Calculated properties

Crystal & Symmetry & Functional & Calculated smallest direct gap [eV] \\
\hline
LuTa3O9 & P21/m & DFT-HSE06 & 5.11 \\